First-principles data

| formula | space group | method | result |
|---|---|---|---|
| Sr2CuIn7 | P-4m2 | r2SCAN meta-GGA | copper 3d occupation number per atom 9.8; Cu 3d-band center vs. EF (occupied states) -2.65 eV; indium 5s occupation number per atom 1.1; In 5s-band center vs. EF (occupied states) -5.93 eV; indium 5p occupation number per atom 2.4; In 5p-band center vs. EF (occupied states) -2.89 eV |
| Ti10MnSb5 | I422 | r2SCAN meta-GGA | antimony 5p occupation number per atom 3.8; Sb 5p-band center vs. EF (occupied states) -3.89 eV |
| Li2Fe(CO3)(PO4) | P-1 | r2SCAN+U | oxygen 2p occupation number per atom 5.0; normalized first moment of the occupied O 2p projected density of states about the VBM -3.32 eV |
| NaZnSbS3 | P21/m | r2SCAN+rVV10 | zinc 3d occupation number per atom 10; normalized first moment of the occupied Zn 3d projected density of states about the VBM -6.22 eV; antimony 5s occupation number per atom 1.9; normalized first moment of the occupied Sb 5s projected density of states about the VBM -7.91 eV; antimony 5p occupation number per atom 2.4; sulfur 3p occupation number per atom 4.9 |